Within r2SCAN meta-GGA, a (11-1) slab of AgCd<sub>2</sub>InS<sub>4</sub> [Cm] is found to have a surface energy per unit area of 0.40 J/m². Within r2SCAN+rVV10, a (11-21) slab of ordered ZnSe<sub>0.8</sub>S<sub>0.2</sub> [P3m1] is found to have a surface energy per unit area of 0.59 J/m².